First-principles data

Co2Au10In3Sn [Cm] | HSE06 hybrid DFT (remark: doubtful: it includes the strain energy of another functional's geometry) | energy of mixing from CoAu5In2 and CoAu5Sn2 in the Pm structure -10.06 meV/atom